First-principles data

PBEsol predicts that CuCo7 (space group P4/mmm, tetragonal) has a net magnetic moment of 1.42 μB per atom.

PW91 predicts that K2InCoF6 (space group Fm-3m, cubic) has a net magnetic moment of 0.22 μB per atom.

PBEsol gives MnFeNi2 (space group P4/mmm, tetragonal) (remark: not the ground state) a net magnetic moment of 1.37 μB per atom.

LDA+U gives MgCoTi2O6 (space group R3, rhombohedral) (uniaxial strain ∥ [1-100]: +3.6%, transverse dimensions constant) a net magnetic moment of 0.30 μB per atom.